Crystal	Space group	Case	Method	Result
cubic trivanadium silicide	-	biaxially strained by -2% in the (001) plane	GGA-PBEsol	density of states within about 0.2 eV of the Fermi level 1.298 states/eV per atom
MoS₄Zr	#10	-	rVV10	net moment 0.12 μB per atom
CoO₆Pb₃Rh	#15	-	r²SCAN	net moment 0.36 μB per atom
InNO₄	#152	-	MACE-MPA-0 (machine-learned potential)	shear modulus (Hill average) 49.65 GPa; Young's modulus (Hill average) 128.3 GPa; elastic constant C11 154.9 GPa; elastic constant C12 61.58 GPa; elastic constant C13 76.72 GPa; elastic constant C33 192.9 GPa